{"formula": "a free-standing (011) film of 8 cation layers cut from polar orthorhombic (Pca21) Hf0.5Zr0.5O2", "case": "polar axis c, Hf and Zr in alternate planes, with 1 × (3 O replaced by 2 N) on each face per 37 Å² cell", "xc": "PBEsol on r²SCAN+rVV10 geometries", "remark": "not checked against measurements; includes the effect of the field from its faces' net charge; the bare film is only metastable", "energy change from the bare film (per 3 O replaced by 2 N, taking up NH3 and giving off H2O, negative if favorable) [eV]": 3.686}
{"formula": "reaction ZrCp2Cl2(g) + 9/2 SiH2I2(g) → ZrSi2(s) + 2 CpH(g) + 3/2 SiI4(g) + SiCl2(g) + 2 H2(g) + 3 HI(g)", "xc": "RPBE//rev-vdW-DF2", "remark": "this method missed its lab check, putting depositions too far uphill", "electronic reaction energy [eV]": 4.78, "reaction free energy with each gas at 1 bar (200 °C) [eV]": 2.28, "reaction free energy with each gas at 1 bar (300 °C) [eV]": 1.80, "reaction free energy with each gas at 1 bar (400 °C) [eV]": 1.33}
{"formula": "Al1 N1 Ti2", "sg": "P63/mmc, no. 194", "case": "vacancy-mediated zinc diffusion, substituting for Al, as a complex with a vacant Al site", "xc": "r2SCAN", "remark": "this method missed its lab check", "activation energy of diffusion at a fixed vacancy concentration [eV]": 0.77}
{"formula": "otherwise H-covered Si(001)-2×1", "case": "band of the rock of GeH3 bonded to Ge (mixed with the rock of GeH3 bonded to Si; 2 modes per cell) at the reacting site after the step Ge2H6(g) → GeH3* + GeH3* (at the two atoms of one dimer (bare Si and bare Ge)), 2.4 nm² cell", "xc": "r²SCAN+rVV10", "remark": "not checked against measurements; the product may have lower forms", "infrared intensity (per cell, field normal to the surface) [km/mol]": 0.0}